Compound	Symmetry	Theory	Width of the hyperbolic region [eV]	Mean ε2 over 800–2500 nm (interband only, no Drude term)
HoMg2Cu9	P63/mmc	r²SCAN	0.00	52
Sr$_2$Pt$_4$Ge$_3$Bi	P$\bar{4}$m2	r²SCAN	0.00	34
Cu$_3$AuIn	Imma	r²SCAN	0.00	34
Ni$_6$AsTe$_2$	I4mm	r²SCAN	0.00	42
Sr$_2$RhAg$_2$	C2/m	r²SCAN	0.00	25
La$_2$RhIn$_8$	P4/mmm	r²SCAN	0.00	41
YScMg4Zn2	P-4m2	r²SCAN	0.00	23
Mg$_2$Au$_3$Bi	P4/mmm	r²SCAN	0.00	38
Y$_5$IrZn$_4$	P4/mmm	r²SCAN	0.00	18
Mg$_7$Pd$_2$Ga$_2$	C2/m	r²SCAN	0.00	48
CaYAu$_4$Zn$_2$	P4/mmm	r²SCAN	0.00	42
SrNiIrAs$_2$	I$\bar{4}$m2	r²SCAN	0.00	23